DFT results

Compound, Space group, Functional, Result
trigonal Mn3SeI7, No. 156, r²SCAN+U+rVV10, mean Bader effective charge Q_B of Mn 1.19 e; mean Bader effective charge Q_B of Se -0.64 e; mean Bader effective charge Q_B of I -0.42 e
tetragonal Y2AuO4, No. 139, r2SCAN meta-GGA, mean Bader effective charge Q_B of Y 2.24 e; mean Bader effective charge Q_B of Au 0.75 e; mean Bader effective charge Q_B of O -1.31 e
CaAu6Sn, P-1, r2SCAN meta-GGA, mean Bader effective charge Q_B of Ca 1.47 e; mean Bader effective charge Q_B of Au -0.39 e; mean Bader effective charge Q_B of Sn 0.87 e
Tl2SnClF5, I4mm, r²SCAN+rVV10, mean Bader effective charge Q_B of Tl 0.88 e; mean Bader effective charge Q_B of Sn 2.69 e; mean Bader effective charge Q_B of Cl -0.59 e; mean Bader effective charge Q_B of F -0.77 e
La2MgBi, P4/mmm, r²SCAN+rVV10, mean Bader effective charge Q_B of La 0.98 e; mean Bader effective charge Q_B of Mg -0.35 e; mean Bader effective charge Q_B of Bi -1.61 e
orthorhombic La4CoInTe, No. 63, r2SCAN meta-GGA, mean Bader effective charge Q_B of La 1.18 e; mean Bader effective charge Q_B of Co -1.38 e; mean Bader effective charge Q_B of In -1.86 e; mean Bader effective charge Q_B of Te -1.49 e
ScIrSn2, Cmcm, r2SCAN meta-GGA, mean Bader effective charge Q_B of Sc 1.57 e; mean Bader effective charge Q_B of Ir -1.71 e; mean Bader effective charge Q_B of Sn 0.07 e
triclinic Lu2CuGe4O12, No. 2, r²SCAN+U, mean Bader effective charge Q_B of Lu 2.27 e; mean Bader effective charge Q_B of Cu 1.29 e; mean Bader effective charge Q_B of Ge 2.49 e; mean Bader effective charge Q_B of O -1.32 e
Rb3PaU2Te6, C2/m, r²SCAN+rVV10, mean Bader effective charge Q_B of Rb 0.77 e; mean Bader effective charge Q_B of Pa 1.81 e; mean Bader effective charge Q_B of U 1.66 e; mean Bader effective charge Q_B of Te -1.24 e
tetragonal SrAg2Al2, No. 139, r2SCAN meta-GGA, mean Bader effective charge Q_B of Sr 1.40 e; mean Bader effective charge Q_B of Ag -1.66 e; mean Bader effective charge Q_B of Al 0.96 e
CoCr2TiO6, R3, r²SCAN+U, mean Bader effective charge Q_B of Co 1.41 e; mean Bader effective charge Q_B of Cr 1.88 e; mean Bader effective charge Q_B of Ti 2.35 e; mean Bader effective charge Q_B of O -1.25 e
NaBiCd2Cl8, P2/m, r²SCAN+rVV10, mean Bader effective charge Q_B of Na 0.88 e; mean Bader effective charge Q_B of Bi 1.78 e; mean Bader effective charge Q_B of Cd 1.24 e; mean Bader effective charge Q_B of Cl -0.64 e